{"compound": "Se substituting for Si in the film (site 6, 7 Ti and 2 Si neighbors) of the amorphous Ti0.50Si0.50/Si contact (wide sample 3)", "method": "r²SCAN", "extra volume due to the impurity atom [Å³]": 7.21, "E_res after dopant removal [eV]": 0.00076, "residual volume change after dopant removal (absolute value) [Å³]": 0.16}
{"compound": "As for Si in plane 4 (site 1, with 4 Si as neighbours) at a contact of amorphous Hf0.50Si0.50 on Si, sample 2", "method": "r²SCAN", "extra volume due to the impurity atom [Å³]": 5.18, "E_res after dopant removal [eV]": 0.00023, "residual volume change after dopant removal (absolute value) [Å³]": 0.16}
{"compound": "Si/amorphous Ti0.50Si0.50 interface (sample 16) with B in place of Si at site 2 of layer 1 (neighboring atoms: 2 Ti and 3 Si)", "method": "r²SCAN", "extra volume due to the impurity atom [Å³]": -14.7, "E_res after dopant removal [eV]": -0.00064, "residual volume change after dopant removal (absolute value) [Å³]": 0.31}
{"compound": "C in a void on the film side of the a-Ti0.50(Si,Ge)0.50/Si0.5Ge0.5 interface (sample 3, site 3, coordinated by 3 Ti, 3 Ge and 1 Si)", "method": "r²SCAN", "extra volume due to the impurity atom [Å³]": 3.72, "E_res after dopant removal [eV]": 0.0014, "residual volume change after dopant removal (absolute value) [Å³]": 0.035}